Computed values

* O dangling bond (backed by two Hf) with F in place of the O near the interface of amorphous HfO2 on monolayer WS2, 1.2 Å into the amorphous HfO2 from interface 1: HSE06+D3(BJ) (remark: one site in one model) total spin moment in charge state 0 0.00 μ_B, nearest-neighbor distance of the F atom, to Hf, charge state 0 2.092 Å, IAO-based partial atomic charge on F at total charge 0 -0.52 e
* amorphous HfO2 sandwiched between TaN(001) electrodes with 4.8 additional O atoms/nm², N atom (bonded to 5 Ta at 2.11 to 2.28 Å; 2.5 Å from the defect's centre; in the electrode's outer plane) at interstitial O (1.9 Å into the amorphous HfO2 from the electrode's outer plane) in a stack: LAK ΔSCF on r2SCAN geometries (remark: atoms' shifts narrowly missed their lab check; one small model of the interface; the stack has a lower, rebuilt form; includes a wider rearrangement of the stack) N 1s XPS peak position in binding energy (EF = 0, calibrated to one measured peak) 397.57 eV, ΔEB(N 1s) relative to the electrode-interior average without the defect -0.40 eV
* prereactive complex in the gas-phase abstraction reaction of O atoms with Si(CH3)4 forming Si(CH2)(CH3)3 and OH, triplet: ωB97X-D3(BJ) entropy relative to the separated reactants at 298 K and 1 bar -84.7 J/(mol K), net Hirshfeld charge on the first reactant moiety -0.03 e, spin density summed over the first reactant's atoms 0.03
* (110)-oriented CaTiO3/CaZrO3 perovskite superlattice, 1 and 1 cation planes in turn, stress-free, space group P21/c, pseudocubic axes a ≤ b: r2SCAN+rVV10 (remark: not checked against measurements) unit cell parameter a 3.893 Å, b 3.897 Å, cell length c 3.976 Å, V per formula unit 60.28 Å³, average cation–anion–cation bond angle between linked octahedra 148.1 degrees, largest departure of a unit-cell angle from 90° 1.6 degrees
* pristine monoclinic ZrO2(-111), surface Zr atom (bonded to 6 O, and to Cl of the adsorbate; 1.3 Å below the adsorbate-free surface's top heavy atom; one of 4 alike) beside the adsorbed product of the step TiCl3* → TiCl2* + Cl* (earlier: TiCl4 dissociates at its bond to Cl), coverage 0.75 per nm²: PBEsol ΔSCF on r2SCAN+rVV10 geometries (remark: its lab check passed, but had no case like this; the product may have lower forms; less sure for a transition metal in a compound) zirconium 3d5/2 core-electron binding energy shift (ΔCEBE) from the same level in the substrate 0.16 eV
* second transition state in the aqueous cleavage of the Si-P bond of SiH2(OH)-PH2 (a cluster model of phosphorus-doped silicon) by HF2⁻ with NH4⁺, 3 further explicit waters, etchant at 1 mol/L, its parts already together, associative path; at this point: Si-P breaks and 2 H transfers: ωB97M-V/SMD//B3LYP-D4 bond order (Wiberg) of the Si–P linkage to the departing fragment 0.54, intrinsic atomic orbital (IAO) charge on the Si center 1.24 e, IAO partial charge of the leaving phosphorus atom -0.21 e
* additional He atom in a-Ti35Si22N43, mean over cells, at the highest saddle of the easiest endless path: r2SCAN (remark: a learned potential made the glass) minimum He–host separation 1.96 Å, number of host atoms coordinating He 4.7
* gaseous Co(vtms)(CO)(NO), name: carbonyl(nitrosyl)(vinyltrimethylsilane)cobalt: G0W0@ωB97X-D3(BJ)//ωB97X-D3(BJ) (remark: not checked against measurements; spin-contaminated) EB of occupied level 37 (numbered from the HOMO, degenerate levels grouped) 24.4 eV, EB of occupied level 38 (numbered from the HOMO, degenerate levels grouped) 34.9 eV, EB of occupied level 39 (numbered from the HOMO, degenerate levels grouped) 35.7 eV
* silicon diffusion along the (11-24)[1-100] symmetric tilt grain boundary in hexagonal close-packed ruthenium: PBEsol (remark: the same calculation in r2SCAN missed its lab check) relative energy of substitutional Si, referenced to the most stable Si state there 0.01 eV, energy of the Si–vacancy complex on Ru sites above the most stable Si configuration there 1.43 eV, relative stability of the Si interstitial/interstitialcy (energy above the lowest-energy Si state there) 0.00 eV
* Si3Ti5 (P6_3/mcm), gallium diffusing interstitially: r2SCAN (remark: not checked against measurements) diffusion barrier along [001] 1.99 eV, upper-bound activation energy for migration in three dimensions 4.64 eV, solution energy at the highest saddle point, relative to bulk Ga 2.51 eV, E_int − E_min, with E_int for the true interstitial and E_min for the lowest-energy form, on a host site 0.19 eV, diffusion barrier between interstitial sites, excluding paths that rest on a host atom's site 1.80 eV
* SiH3Cl(ads) → SiH2Cl(ads) + H(ads) on Si-terminated CoSi2(111), acac-precovered at 3.4 nm⁻², 1.49 nm² cell, acac: acetylacetonate: harmonic transition-state theory on r2SCAN+rVV10//rev-vdW-DF2 (remark: the same calculation in rev-vdW-DF2 missed its lab check on clean surfaces' barriers; the layer has a lower arrangement that the search missed; a lower path, on which other bonds change too, may exist; a lower path may have been missed; DFT didn't follow the whole path) log10 k_fwd (s⁻¹) at 200 °C 0.4, log10 k_fwd (s⁻¹) at 300 °C 2.2, log10 k_fwd (s⁻¹) at 400 °C 3.5, log10 of the reactive sticking probability at 300 °C, assuming no blocking by the layer -10.8
* gaseous RhH(PF3)3, name: hydridotris(trifluorophosphine)rhodium: binary-encounter-Bethe (BEB) theory on G0W0 levels//ωB97X-D3(BJ) (remark: not checked against measurements) rate coefficient for ionization by electron impact (Maxwell–Boltzmann distribution, k_BT_e = 2 eV) 4.7e-16 m³/s, rate coefficient for ionization by electron impact (Maxwell–Boltzmann distribution, k_BT_e = 3 eV) 3.5e-15 m³/s, rate coefficient for ionization by electron impact (Maxwell–Boltzmann distribution, k_BT_e = 5 eV) 2.3e-14 m³/s, rate coefficient for ionization by electron impact (Maxwell–Boltzmann distribution, k_BT_e = 10 eV) 1.3e-13 m³/s
* reaction Ni(CH2CHCH2)(Cp)* → Ni(CH2CHCH)(Cp)* + H* on Ni/Si-terminated NiSi(111) precovered with 5.2 Cl per nm², 1.16 nm² cell: r2SCAN+rVV10//rev-vdW-DF2 (remark: the same calculation in rev-vdW-DF2 missed its lab check on clean surfaces' barriers; the layer rearranges into a higher form than its reference, and a lower one may exist; the search may have missed a lower arrangement of the layer; the barrier may be too low, as DFT didn't follow the whole path; any barrier to entering the layer is left out) transition-state energy relative to the gas-phase reactant -0.12 eV
* OH adsorbed on the clean IrO2(110) surface, coverage 0.83 per nm², intact: rev-vdW-DF2 (remark: the thin slab distorts) min. d(O–Ir), adsorbate O to surface Ir 1.93 Å
* Al8As7Sb (F-43m), palladium dopant on an aluminum site (PdAl), an ordered alloy, on the 16e site with 3 As + 1 Sb neighbours at a mean 2.49 Å: r2SCAN with HSE06 band edges (remark: a charge may not be stable) lowest thermodynamically stable charge state -2 e
* bare hexagonal La2O3(0001), ordered monolayer of the carboxylic acid C13H26O2 (R-COOH → RCOO* + H*, R = dodecyl, H* on a surface anion), 4.99 molecules per nm², 2 per cell: BEEF-vdW on rev-vdW-DF2 geometries (remark: this kind of calculation missed its lab check; such changes were mostly too negative; includes a rearrangement of the surface) Φ_coated − Φ_uncoated (step in E_vac at zero band bending) -0.31 eV
* clean (110) surface of molybdenum, surface Mo atom (bonded to 10 Mo, and to Hf of the adsorbate; 0.1 Å below the adsorbate-free surface's top heavy atom) beside intact adsorbed Hf(OiPr)4, coverage 0.65 per nm²: r2SCAN on r2SCAN+rVV10 geometries Bader effective charge of molybdenum in the ground state -0.28 e, final-state partial charge on Mo from Bader analysis, including the charge of the core hole -0.74 e
* Si0.5Ge0.5(100) bearing OH at the Si end and H at the Ge end of each dimer, zigzagging along the dimer row, band of the bend of GeH bonded to Ge and two Si (2 modes per cell) at the reacting site before the step O-H* + MoO2Cl2 → O-MoO2Cl* + HCl, 1.2 nm² cell: PBEsol (remark: not checked against measurements; one random arrangement of the alloy) infrared intensity per cell for polarization perpendicular to the surface 0.4 km/mol
* CCCHCHCHCO adsorbed on the Ir(100) surface: rev-vdW-DF2 net Bader charge of the adsorbate -1.06 e, change in work function due to adsorption of one adsorbate per 1.19 nm² -0.69 eV, highest adsorbate normal-mode frequency (harmonic approximation) 3049 1/cm
* H-elimination step cyclo[CH2CH2CH2CH2CH2CH]* → cyclo[CH2CH2CH2CH2CHCH]* + H* on an Rh(100) slab: harmonic transition-state theory on optB88-vdW//rev-vdW-DF2 (remark: the same calculation in rev-vdW-DF2 missed its lab check on barriers) log10 k_fwd (s⁻¹) at 200 °C 9.7, log10 k_fwd (s⁻¹) at 300 °C 10.3, log10 k_fwd (s⁻¹) at 400 °C 10.7, 300 °C reverse rate constant per site at unit coverages, log10(k/s⁻¹) 6.3
* interstitial W in amorphous GeSe, charge +3, Fermi level at mid-gap, mean over cells' lowest sites: r2SCAN+rVV10 on r2SCAN geometries (remark: not checked against measurements; a learned potential made the glass) dissolution energy relative to bulk W 1.91 eV, E_sol (ref. free W atom) -6.45 eV
* monoclinic HfO2 (P2_1/c), barium–barium complex (BaHf–BaHf), charge -1, spin 1/2, about C1 symmetry, nucleus: O with 1 O at 2.01 Å, 2 Hf at 2.01 to 2.32 Å and 2 Ba at 2.45 to 2.57 Å, part of the defect and with the most spin: r2SCAN on HSE06 geometries (remark: this charge is never the stable one) quadrupolar coupling constant χ of oxygen-17 -7.85 MHz, local spin population from Voronoi analysis 0.519 electrons
* HfO4Zr (Pc), vacancy–tungsten complex (VO–WHf), polar orthorhombic phase, Hf and Zr in alternate (001) planes, charge 0, spin 1, on the O site with 2 Hf and 2 Zr at a mean 2.19 Å, about C1 symmetry, nucleus: Zr with 6 O at 2.04 to 2.36 Å, 3.3 Å from the atom with the most spin: DD-PBE0 on HSE06 geometries (remark: not checked against measurements) ⁹¹Zr quadrupole coupling constant CQ -24.8 MHz
* Ga2O3 with an amorphous structure, O atom (bonded to 2 Ga; to 3 Ga without the defect; 3.11 Å from the defect) at an O vacancy (charge +2; the missing O was bonded to 2 Ga; nearest metals Ga at 2.5 Å, Ga at 2.9 Å, Ga at 3.2 Å, Ga at 3.4 Å and Ga at 3.6 Å): r2SCAN (remark: such values missed their lab check; a learned potential made the glass; includes a lasting rearrangement of the glass) ¹⁷O quadrupolar coupling constant C_Q -5.09 MHz, quadrupolar asymmetry 0.69
* C on O's site with added H near the interface of amorphous Al2O3 on β-Ga2O3(-201), 0.8 Å into the β-Ga2O3 from interface 1: r2SCAN (remark: one site in one model; includes a wider rearrangement of the stack; the passivant doesn't stay bonded at the defect; an unsure charge correction; not checked against measurements) passivation reaction energy (negative if exothermic) exchanging atoms with H2 molecules (Fermi level at mid-gap of β-Ga2O3) -0.45 eV
* Al3Ta (I4/mmm), interstitial Ta, Ta-Al dumbbell on Al's site, oriented about ⟨001⟩, D022 structure: PBEsol + dilute-defect thermodynamics with r2SCAN vibrations (remark: not checked against measurements) base-10 logarithm of the equilibrium number of defects per lattice site at 400 °C in the stoichiometric compound -47.9, base-10 logarithm of the equilibrium number of defects per lattice site at 400 °C in off-stoichiometric material with 0.2 at.% excess aluminum -54.5, base-10 logarithm of the equilibrium number of defects per lattice site at 400 °C in off-stoichiometric material with 0.2 at.% excess tantalum -43.0
* alpha-quartz O2Si, vacancy–zirconium complex (VSi–ZrSi), net spin 1 μB at charge -1 and 0 μB at charge -2: DD-r2SCAN (remark: the same atoms are lower as another defect; it has rearranged away from the named sites) double acceptor level (-/2-) above Ev 6.11 eV, double acceptor level (-/2-) below Ec 4.47 eV
* 4H-SiC(0001) with one OH on every top-layer Si atom, ordered monolayer of the aminosilane C10H17NSi (O-H* + R-SiMe2(NMe2) → O-SiMe2R* + HNMe2, R = phenyl), 2.44 molecules per nm², 1 per cell: rev-vdW-DF2 (remark: this kind of calculation missed its lab check; on the hexagonally stacked one of this polytype's two terraces; such tilts were far too large) chain tilt angle from the surface normal 45 degrees
* an O vacancy near the interface of orthorhombic Hf0.5Zr0.5O2(100) on amorphous Al2O3, 0.8 Å into the orthorhombic Hf0.5Zr0.5O2 from interface 1, total charge +1, reaction: H in the O vacancy → the vacancy + H on a nearby anion: HISS + transition-state theory with a kT/h prefactor (remark: one path at one site in one model; a higher saddle may be missing; not checked against measurements) decadic logarithm of the forward rate constant in 1/s, corrected for zero-point energy, at 125 °C -37.4, decadic logarithm of the forward rate constant in 1/s, corrected for zero-point energy, at 400 °C -16.6
* RuF5 on the Al/Ru-terminated (110) surface of RuAl: detailed balance with unit sticking on optB88-vdW//rev-vdW-DF2 (remark: the same calculation in rev-vdW-DF2 missed its lab check on binding energies) desorption rate constant at 200 °C, log10(k/s⁻¹) -41.7, desorption rate constant at 300 °C, log10(k/s⁻¹) -31.3, desorption rate constant at 400 °C, log10(k/s⁻¹) -24.0
* bare Ge(100), with buckled dimers (p(2×2)), N atom (bonded to 2 N) of intact adsorbed benzotriazole, coverage 0.78 per nm²: r2SCAN ΔSCF on r2SCAN+rVV10 geometries (remark: its lab check passed, but had no case like this; less sure, as electrons probably drifted into a level that the hole pulls down) N 1s core-level binding energy (CLBE, from the surface's pre-adsorption vacuum level, aligned to one measured peak) 405.17 eV
* amorphous In-Zn oxide (In:Zn = 2:1), O atom (bonded to 1 In and 3 Zn at 1.95 to 2.18 Å), defect-free, quenched sample 4: r2SCAN (remark: such values missed their lab check; a learned potential made the glass) ¹⁷O quadrupolar coupling constant C_Q 2.96 MHz, quadrupolar asymmetry 0.84